When V_Ti[0] (site 3 of 4) in ZrTi4NbN6 (space group P3m1, trigonal) (48-atom cell, from the pure elements) is calculated with DFT-PBEsol (remark: doubtful: the cells may differ in a second way, such as a distortion that only some of them made, so their differences needn't come from the stated change), the energy of formation is 3.9 eV.
We ran DFT-r2SCAN on Pt13Ag3 (space group P-6m2, hexagonal) and found that its N(E) within ~0.4 eV of E_F is 1.010 states/eV per atom.
When a (0001)-oriented surface of 1T-Li2NiO2 (9.9 Å film) is calculated with DFT-HSE06, the E_surf is 0.4 J m-2.
We ran DFT-r2SCAN on a (100)-oriented surface of HfZrCN (space group I-4m2, tetragonal) (11.5 Å film) and found that its theoretical band gap is 0.0 eV.
When a (110)-oriented surface of Ir2ZnGa (space group P4/mmm, tetragonal) (8.5 Å film) is calculated with r2SCAN+SOC, the N(E) within ~0.2 eV of E_F is 0.585 states/eV per atom.
We ran DFT-r2SCAN on a (010)-oriented surface of Co5PdNi6 (space group Cmmm, orthorhombic) (10.4 Å film) and found that its net magnetic moment μ is 1.2 μB/atom.
We ran r2SCAN+D3(BJ) on S_O (site 1 of 3) in Ba2LaRuO6 (space group P-1, triclinic) (1 in 24) (remark: not the ground state) and found that its theoretical largest eigenvalue gap in the neighborhood of the Fermi level is 0.921 eV and its theoretical E_LUMO − E_HOMO is 0.921 eV.
We ran DFT-PBEsol on a neutral Ga vacancy (site 1 of 2) in InGa3P2As2 (space group Amm2) (32-atom cell) and found that its theoretical largest eigenvalue gap in the neighborhood of the Fermi level is 0.584 eV and its theoretical E_LUMO − E_HOMO is 0.000 eV.
When a (11-20)-oriented surface of GaSiO3 (space group P-31m, trigonal) (9.4 Å film) is calculated with DFT-PBEsol, the E_surf is 1.2 J m-2.
We ran rMS-RPBEl on Au_Pt in SrCaPtAl (space group R3m, rhombohedral) (7.69% Au) and found that its N(E) within ~0.4 eV of E_F is 0.773 states/eV per atom.
We ran r2SCAN+rVV10 on a (10-10)-oriented surface of Zr2Ga (space group P63/mmc, hexagonal) (12.5 Å film) and found that its theoretical band gap is 0.0 eV. In the lab, bulk Zr2Ga (C16, I4/mcm) shows a band gap of 0 eV (a metal, no gap).
When Ti2N (space group P-31m) is calculated with MACE-MPA-0 (machine-learned potential), the single-crystal elastic constant C44 is 91.51 GPa, the ν_VRH is 0.269, the isotropic aggregate V_P is 8.271 km/s, the transverse elastic wave velocity in the polycrystal is 4.651 km/s and the Debye characteristic temperature from elastic data is 666.6 K.
We ran DFT-r2SCAN on Ru substituting for Cu in CuPN2 (space group I-42d) (6.25% Ru) and found that its cell parameter a is 4.476 angstrom, its c is 7.683 angstrom, its average nearest-neighbor distance at the 4-coordinate dopant site is 2.143 angstrom and its relative change in mean atomic volume is 0.547 %.
When a (001)-oriented surface of LuVO3 perovskite (10.3 Å film) is calculated with rMS-RPBEl, the workfunction is 3.2 eV.
We ran DFT-PBEsol on O substituting for N (site 3 of 6) in Ta5W2CN6 (space group P3m1) (16.7% O) and found that its N(E) within ~0.4 eV of E_F is 0.322 states/eV per atom.
When La3In2Ga2 (space group C2/m, monoclinic) is calculated with DFT-r2SCAN, the ΔE_f is -0.7 eV/atom.
We ran optB88-vdW on a (110)-oriented surface of NbNi2Al (space group P4/mmm, tetragonal) (13.7 Å film) (remark: doubtful: it includes the strain energy of another functional's geometry) and found that its E_surf is 2.1 J m-2.
We ran PBEsol+D3 on ordered Cs0.25Rb0.25Li0.5Br (space group Imm2, orthorhombic) and found that its transverse elastic wave velocity in the polycrystal is 1.338 km/s and its Debye characteristic temperature from elastic data is 141.1 K.
When Nb4ZnSi (space group P4/mcc, tetragonal) is calculated with DFT-HSE06, the theoretical band gap is 0.0 eV.
When a (100)-oriented surface of Pt5Au4 (space group I4/mmm, tetragonal) (8.5 Å film) is calculated with DFT-HSE06, the N(E) within ~0.2 eV of E_F is 0.661 states/eV per atom.
We ran DFT-PBEsol on Zr3Ti3GeSi2 (space group P-62m, hexagonal) and found that its bulk modulus K is 145 GPa.
When a (100) surface slab of La2NBi (about 7 Å thick, with In for the outermost La) is calculated with DFT (LDA), the workfunction is 3.9 eV.
We ran DFT-HSE06 on Ge_In in La3InO (space group R-3m, rhombohedral) (1 in 7) and found that its ΔE_sub is 0.2 eV.
When the (311) surface of IrSn2 (space group Fm-3m) (5.7 Å film) is calculated with HSEsol, the workfunction is 4.7 eV.
When pyrite-type tin(IV) oxide (space group Pa-3, cubic) is calculated with DFT-HSE06, the median energy of optical transitions is 10.29 eV.
We ran PET-OMat-S (machine-learned potential) on a (10-10)-oriented surface of La3Pt2In3 (space group P-62m, hexagonal) (6.7 Å film) and found that its E_surf is 1.0 J m-2.
When a (10-10)-oriented surface of BaTiBi3 (space group P63/mmc, hexagonal) (13.0 Å film) is calculated with DFT-HSE06, the workfunction is 3.6 eV.
We ran DFT-r2SCAN on MgGa2SiN4 (space group I-42m, tetragonal) and found that its theoretical band gap is 3.3 eV.
We ran DFT-r2SCAN on Sc2Pd4ZnIn (space group R-3m, rhombohedral) and found that its cell parameter a is 4.540 angstrom and its c is 22.32 angstrom.
We ran HSEsol+SOC on a 2D form of ordered Hf0.75Ti0.25S2 (space group R-3m, rhombohedral) (1 layer) and found that its conduction band minimum below the vacuum level is 5.3 eV.
When Zn_Tl in NaSr2TlCl6 (space group R3, rhombohedral) (1 in 4) is calculated with DD-r2SCANH, the theoretical E_LUMO − E_HOMO is 3.603 eV, the net spin magnetisation per cell is 1 μB and the maximum local spin moment is 0.410 μB.
We ran DFT-r2SCAN on a neutral C interstitial in Ti4ZnN2 (space group Cmcm) (42-atom cell) and found that its N(E) within ~0.4 eV of E_F is 0.421 states/eV per atom.